Simulation summary

We ran HISS on a (001)-oriented InPtSr surface (P2_13) (3.5-Å-thick slab) and found that its computed energy gap is 0.0 eV.
We ran DFT (PBEsol) on a neutral oxygen monovacancy (V_O) (site 2 of 2) in Cr2O8SrY (I-4m2) (36-atom cell, chemical potentials of the pure elements) and found that its defect formation energy is 4.2 eV.